Simulation summary

With r²SCAN, we obtain for AlCuNi2 [No. 69] a N(E) within ~0.4 eV of EF of 0.372 states/eV per atom. Calculations on CV2 [P-3m1] with LDA yield a N(E) within ~0.2 eV of EF of 0.566 states/eV per atom. Calculations on WCaBa2O6 [No. 12] (+1% uniaxial strain along [001]) with r²SCAN yield a strain energy per atom of 0.761 meV/atom and an axial stress under uniaxial loading (tensile positive) of 1.634 GPa. With LDA, we obtain for Si2GeC [No. 8] a cell volume per atom of 13 Å^3/atom. Calculations on Bi2V2ZrSc [No. 107] with HSE06 yield a bulk modulus of 105 GPa. With HSE12+SOC, we obtain for PbBaSe2 [No. 194] (on the lattice of BaCaSe2) a minimum optical phonon frequency ω_min at the Γ point (imaginary modes negative) of 30.84 cm-1. Calculations on CuAg5 [No. 123] with r²SCAN yield a cell volume per atom of 16 Å^3/atom. With LDA, we obtain for InTlRb2Te2 [No. 6] a directional harmonic mean hole mass ⟨1/mh*⟩⁻¹ of 0.706 m0.